Calculated properties

1. W2S3Se [Pmn21]: hybrid DFT (HSE06) calculated E<sub>g</sub> 1.44 eV
2. GeSnSe4, sheet, +0.8% biaxial strain in its plane: DFT (PBE) calculated E<sub>g</sub> 0.30 eV